{"compound": "free-standing HfO2 slab (parent phase: polar orthorhombic Pca21, orientation: (001), cation layers: 6)", "system": "Ps along c, 1×2 surface mesh, O²⁻ added to and removed from the positive and negative faces respectively, 1 each per 52 Å² cell", "method": "one-shot HSE06 on r2SCAN+rVV10 orbitals and geometries", "remark": "not checked against measurements; the k-mesh can miss a band edge", "electron affinity from the bulk CBM at the positive polar surface [eV]": 2.12, "Eea relative to the bulk conduction-band edge (negatively polarised face) [eV]": 2.64}
{"compound": "Hf3 Ni2 Si3", "space_group": "Cmcm", "system": "r2SCAN-optimized geometry with lattice parameters a < b < c", "method": "r2SCAN + Boltzmann transport with a constant relaxation time", "remark": "this method missed its lab check on Hall coefficients for a constant mean free path", "normal Hall coefficient at 295 K (low field along a, negative for n-type conduction) [×10⁻¹⁰ m³/C]": -1.76, "ordinary Hall coefficient R0 at 295 K in a weak field parallel to b (negative for electron-like carriers) [×10⁻¹⁰ m³/C]": 2.34, "low-field ordinary Hall coefficient RH at 295 K for B ∥ c [×10⁻¹⁰ m³/C]": 7.03, "ordinary Hall effect (OHE) coefficient averaged over orientations at 295 K (weak field, negative for electrons) [×10⁻¹⁰ m³/C]": 2.54}
{"compound": "one nitrogen atom introduced into the amorphous Ti37Al27C36 structure", "system": "in one cell, at the highest saddle of the easiest endless path, with nearby atoms Al 1.81, Al 1.85, Al 1.93, Ti 2.41 Å away", "method": "r2SCAN meta-GGA", "remark": "a learned potential made the glass", "N Bader charge [e]": -2.49, "approximate volume change per added N atom [Å^3]": 6.3, "greatest distance moved by a host atom (one of the aluminum atoms) [Å]": 0.47}
{"compound": "Si0.5Ge0.5(100), with OH on each dimer's Si and H on its Ge, on alternate sides of the row", "system": "Cl atom (bonded to Mo; one of 2 alike) of intact adsorbed MoO2Cl2, coverage 0.82 per nm²", "method": "r2SCAN on r2SCAN+rVV10 geometries", "remark": "one random arrangement of the alloy; at best metastable, as a reacted form is lower; less sure, as electrons probably drifted into a level that the hole pulls down", "QTAIM charge of Cl in the presence of the core hole, including the hole's charge [e]": 0.11, "core-hole-induced increase in the adsorbate's Bader electron count (overestimates CT)": 0.31}
{"compound": "bare W(110) versus amorphous SiO2 with 4.1 OH per nm²", "system": "initial uptake of tetraisopropoxohafnium after the inhibitor (dimethylamino)trimethylsilane (100 Pa; a full layer wherever it stays), precursor at 10 Pa", "method": "transition-state theory on optB88-vdW//r2SCAN+rVV10 (no better than guessing on published processes)", "remark": "r2SCAN+rVV10 missed its lab check on sticking probabilities; first steps on ideal surfaces, not a film's selectivity; one patch of a glass that a learned potential made; the slab has a lower form; this approach missed its lab check on selectivity; uptake on SiO2 may be too high; uptake on W(110) may be too high", "log10(R_W(110)/R_SiO2) for uptake at 150 °C": -0.4, "log10(R_W(110)/R_SiO2) for uptake at 250 °C": -0.3}
{"compound": "bare AlN(10-10)", "system": "F atom (bonded to Si; one of 2 alike) of intact adsorbed SiF4, coverage 1.08 per nm²", "method": "PBEsol ΔSCF on r2SCAN+rVV10 geometries", "remark": "not checked against measurements; at best metastable, as a reacted form is lower; less sure, as electrons probably drifted into a level that the hole pulls down", "F 1s BE shift (reference: F attached to Si in SiF4 vapor) [eV]": -0.72}
{"compound": "clean Mo(110)", "system": "surface Mo atom (bonded to 10 Mo, and to O of the adsorbate; 0.1 Å above the adsorbate-free surface's top heavy atom; one of 3 alike) beside reacted CO2 (split into O (on Mo) and CO (on Mo)), adsorption density 0.89 nm⁻²", "method": "r2SCAN on r2SCAN+rVV10 geometries", "remark": "other products may be lower", "ground-state partial charge on Mo from Bader analysis [e]": 0.32, "QTAIM charge of Mo in the presence of the core hole, including the hole's charge [e]": -0.10, "initial-state Mo 3d5/2 CLS range over like atoms (max − min) [eV]": 0.32}
{"compound": "amorphous InGaZnO4 (a-InGaZnO4)", "system": "Ga atom (neighbours O at 1.89, 1.94, 1.97 and 1.99 Å; H at 1.64 Å; nearest metal In at 2.97 Å; 1.64 Å from the defect) at an O vacancy holding one H (charge 0; as H on metal; the missing O was bonded to 2 In, 1 Ga and 1 Zn; nearest metals Ga at 2.1 Å, In at 2.2 Å, Zn at 2.3 Å, In at 2.3 Å and Zn at 3.3 Å)", "method": "r2SCAN meta-GGA", "remark": "a learned potential made the glass; the structure isn't a minimum in HSE06; it may ionize in a larger cell; this form is never the stable one in HSE06", "s-orbital spin population in the atom's PAW sphere [electrons]": 0.009, "l = 1 projected spin population in the atom's PAW augmentation sphere [electrons]": 0.013, "local d spin magnetization in the PAW sphere [electrons]": 0.003}
{"compound": "Ca and Si co-doped wurtzite AlN (16.7% and 16.7% of cation sites, respectively)", "system": "(0001) film, -2% biaxial strain, one Al32Ca8Si8N48 SQS", "method": "r2SCAN+rVV10", "remark": "not checked against measurements", "κ⊥ (static, perpendicular to c, fixed strain)": 8.76, "low-frequency dielectric constant for E ∥ c, clamped cell": 10.95}
{"compound": "wurtzite-type Al0.83Sc0.17N with indium substituted on 4.17% of the cation sites", "system": "fully relaxed, single Al38Sc8In2N48 SQS, single domain", "method": "HSE06 hybrid DFT", "remark": "the same calculation in r2SCAN+rVV10 missed its lab check", "piezoelectric charge constant d33 [pm/V]": 9.8, "piezoelectric charge constant d31 [pm/V]": -3.9, "piezoelectric charge constant d15 [pm/V]": -2.9, "effective d33,f of a film clamped by its substrate, along c [pm/V]": 6.48}
{"compound": "the reaction cyclo[CH2CH2CHCHCH2CHCHCH]* → cyclo[CCH2CH2CHCHCH2CHCH]* + H* on Rh(211)", "method": "rev-vdW-DF2", "transition-state C–H bond length for the bond being broken [Å]": 1.56, "magnitude of the imaginary vibrational wavenumber at the saddle point, slab kept rigid [cm⁻¹]": 739, "net Bader charge of the adsorbate at the transition state [e]": -0.21, "ZPE difference between transition state and initial state [eV]": -0.16}
{"compound": "non-crystalline In–Ga–Zn oxide with [In]:[Ga]:[Zn] = 1:4:1", "system": "Ga atom (bonded to 4 O at 1.85 to 1.95 Å), pristine, quenched model 2", "method": "LAK on r2SCAN geometries", "remark": "such values missed their lab check; a learned potential made the glass", "⁷¹Ga quadrupolar coupling constant C_Q [MHz]": 19.8}
{"compound": "MeOH adsorbed on Ge(100)-(2×1), with one OH and one H on each dimer, and every OH on the same side of the row", "system": "not dissociated, surface concentration 0.78E14 cm-2", "method": "r2SCAN+rVV10", "sum of the net atomic Bader charges over the adsorbate [e]": 0.00, "VL shift upon adsorption [eV]": 0.15}
{"compound": "clean TiN(100)", "system": "reaction [C4H7O]* + Ru(tmm)(CO)3 → [C4H7O]Ru(tmm)(CO)2* + CO (Ru(tmm)(CO)3 = tricarbonyl(trimethylenemethane)ruthenium) at a full inhibitor layer of butanal (bound by butanal → C4H7O* + ½ H2; 5.6 per nm²), less one molecule per cell,, surface cell area 1.78 nm²", "method": "optB88-vdW//r2SCAN+rVV10", "remark": "not checked against measurements; from a constrained structure, not a true saddle", "transition-state energy relative to the separated reactants [eV]": 1.61, "reaction barrier from the adsorbed state [eV]": 2.26}
{"compound": "Si27C18O45H54 model of organosilicate glass (SiCOH) with a methyl-to-silicon ratio of 2:3", "system": "one He atom, at the bottleneck in one periodic cell, closest contact 2.03 Å between He of the gas and H of the glass, opening centred 1.88 Å from the nearest atom of the undisturbed structure", "method": "r2SCAN+rVV10", "remark": "not checked against measurements; the glass is a bond-switching model", "activation energy for permeation, from the gas phase to the top of the easiest path through the glass [eV]": 0.18, "migration barrier from the lowest-energy site to the highest saddle point on the most favorable path through the glass [eV]": 0.21, "ZPVE contribution to the permeation energy barrier [eV]": 0.03}
{"compound": "oxidation of Si(OH)3–GeH3 (SiGe model cluster) at the Si–Ge bond by CH3COOOH(aq)", "system": "microsolvated by 3 additional H2O, c(etchant) = 1 mol/L, oxidation in multiple steps", "method": "ωB97M-V/C-PCM//B3LYP-D4", "remark": "this method missed its lab check; ωB97M-V's barriers for Ge and SiGe are far above those from measured etch rates", "ΔG‡ at 25 °C (maximum rise in G from the reactants or any prior minimum) [kJ/mol]": 102.0, "base-10 logarithm of the per-bond Eyring rate in s⁻¹ at 25 °C and an etchant concentration of 1 mol L⁻¹": -5.1}
{"compound": "Ru/Cu(111) (single adatom, 1.5% biaxial compression)", "method": "RPBE", "remark": "the same calculation in r2SCAN+rVV10 missed its lab check on metal adatoms", "energy change on adsorbing an isolated atom on the surface (negative if bound) [eV]": -2.704}
{"compound": "antipolar orthorhombic (Pbca) Hf0.5Zr0.5O2 with Ge on 6.25% of the cation sites", "system": "clamped to the polar phase's (111) plane at -2% biaxial strain, in its own lowest orientation, one quasi-random Hf15Zr15Ge2O64 cell", "method": "r2SCAN+rVV10", "remark": "not checked against measurements", "minimum pseudocubic lattice parameter [Å]": 4.974, "median of the three pseudocubic lattice parameters [Å]": 5.017, "longest pseudocubic lattice constant [Å]": 5.199}
{"compound": "gaseous GaF2I", "system": "name: difluoroiodogallium", "method": "r2SCAN-D4//ωB97X-D3(BJ)", "remark": "not checked against measurements", "adiabatic ionization energy [eV]": 10.33, "electron affinity (adiabatic) [eV]": 2.04}
{"compound": "clean W(110)", "system": "surface W atom (bonded to 10 W, and to 2 C of the adsorbate; 0.1 Å above the adsorbate-free surface's top heavy atom; one of 2 alike) beside intact adsorbed PhSH, adsorption density 0.88 nm⁻²", "method": "r2SCAN+rVV10", "remark": "at best metastable, as a reacted form is lower", "shortest W–W bond [Å]": 2.75, "longest W–W bond [Å]": 3.17, "distance from W to the nearest C atom of the adsorbate [Å]": 2.27, "d_max(W–C) to the adsorbate [Å]": 2.57}
{"compound": "gas-phase reaction W(nPr)Cl5 → WCl5 + nPr", "method": "PBE0-D3(BJ)", "interatomic distance from tungsten to the carbon atom of the leaving ligand in the reactant [Å]": 2.174, "summed Wiberg-Mayer bond order to the departing ligand": 0.79, "inverse compliance constant of the breaking bond [N/m]": 166, "net Bader charge on the leaving group in the reactant [e]": -0.02, "vertical bond dissociation energy, electronic energy only [kJ/mol]": 235}
{"compound": "amorphous SiO2 with 4.1 OH per nm²", "system": "reaction O-H* + HfCp2Me2 → O-Hf(C5H5)Me2* + CpH (HfCp2Me2 = bis(cyclopentadienyl)dimethylhafnium), 1.45 nm² cell, gas at 10 Pa", "method": "transition-state theory on ωB97M-V//r2SCAN+rVV10", "remark": "r2SCAN+rVV10 missed its lab check on sticking probabilities; one patch of a glass that a learned potential made; the saddle may be that of another motion; the slab has a lower form; with estimated vibrations", "log10 k_fwd (k_fwd in s⁻¹, adsorbed reactant) at 250 °C": -4.1}
{"compound": "NH2 adsorbed on Ru(0001) precovered with 1.9 acac per nm²", "system": "1.59 nm² cell, acac: acetylacetonate", "method": "RPBE//rev-vdW-DF2", "remark": "the same calculation in rev-vdW-DF2 missed its lab check on clean surfaces; the clean surface's cell may differ in width", "adsorption energy penalty vs. the clean surface (positive = weaker binding) [eV]": 0.33}
{"compound": "amorphous In-Ga-O with In:Ga = 1:5", "system": "O atom (bonded to 2 In and 1 Ga; 3.10 Å from the defect) at interstitial H (charge +1; as a hydroxyl; nearest metals Ga at 2.3 Å, Ga at 2.4 Å, Ga at 2.5 Å, Ga at 2.8 Å and Ga at 3.4 Å)", "method": "r2SCAN meta-GGA", "remark": "not checked against measurements; a learned potential made the glass; includes a lasting rearrangement of the glass; without the cell's charged background, about 0.2 eV higher per unit of positive charge; with the core hole its sign may differ", "ΔEB(O 1s, initial state) with respect to the pristine-film O average [eV]": -0.11, "O 1s binding energy shift without final-state effects, relative to the same atom in the absence of the defect [eV]": -0.05}
{"compound": "rutile GeO2", "space_group": "P42/mnm", "system": "vacancy of Ge, charge -3, spin 1/2, about C1 symmetry, nucleus: O with 2 Ge at 1.77 Å, 2.78 Å from the atom with the most spin", "method": "HSE06 hybrid DFT", "local p-channel spin population (PAW-sphere projection) [electrons]": 0.013}
{"compound": "[Co(O2)(H2O)5]+ (solvent: water)", "system": "octahedral, quintet, ligand bound by 1 O; ligand, in any protonation state: peroxide", "method": "ωB97M-V/SMD//B3LYP-D4 with no outer waters", "remark": "a ligand is largely a radical, so the oxidation state is only formal", "q_IAO(Co) [e]": 1.42, "O2 ligand charge (IAO) [e]": -0.78, "⟨q_IAO⟩ of the H₂O ligands [e]": 0.07, "IAO charge on the most positive H [e]": 0.436, "spin population ρs(Co)": 2.78}
{"compound": "tBuNH2 adsorbed on fluorinated α-Al2O3(0001), with 15.3 bridging F per nm²", "system": "not dissociated, surface concentration 0.73E14 cm-2", "method": "ωB97M-V//r2SCAN+rVV10", "remark": "not checked against measurements", "electronic adsorption energy ΔE_ads, exothermic negative [eV]": -0.41}
{"compound": "amorphous SiO2 on rutile SnO2(101)", "system": "O atom (bonded to 1 Si at 1.62 Å and 2 Sn at 2.10 to 2.19 Å; at the interface) in a stack", "method": "PBEsol ΔSCF on HSE06 geometries", "remark": "atoms' shifts narrowly missed their lab check; one small model of the interface", "core-level O 1s binding-energy shift (relative to the mean line inside the rutile SnO2) [eV]": 0.74, "initial-state part of the O 1s shift (relative to the mean line inside the rutile SnO2) [eV]": 0.08, "final-state (screening) part of the O 1s shift (relative to the mean line inside the rutile SnO2) [eV]": 0.66}
{"compound": "Co1 Si1", "space_group": "P213", "system": "Pd replacing Si (Pd_Si)", "method": "PBEsol + defect scattering theory", "remark": "not checked against measurements; only the initial slope, as a whole at.% may add far less; may not be converged with the cell's size; it's magnetic in only some functionals", "Δρ0/c in the dilute limit [μΩ cm per at.%]": 585}
{"compound": "elementary step SiCl3* → SiCl2* + Cl* at the Ni/Si-terminated (111) surface of NiSi", "method": "RPBE//rev-vdW-DF2", "activation energy (Ea) relative to the adsorbed reactant state [eV]": 0.31}
{"compound": "P-doped silica glass (PSG, atomic P/Si = 1/8, Si32P4O74 supercell)", "system": "one NH3 molecule, min.-energy site, 1 cell, d(center–nearest atom) = 2.41 Å in pristine glass, min. contact d(H···O) = 1.80 Å", "method": "r2SCAN+rVV10", "remark": "not checked against measurements; the glass is a bond-switching model", "binding energy of the dissolved species in the host (free gas as zero, negative if bound) [eV]": -0.70, "ΔZPE of dissolution [eV]": 0.17}
{"compound": "Cl⁻ production by DEA to gas-phase SnCl(NH2) with Sn(NH2) as the neutral fragment", "method": "PBE0-D3(BJ)//ωB97X-D3(BJ)", "remark": "not checked against measurements", "0 K thermochemical limit for the reaction [eV]": 0.57}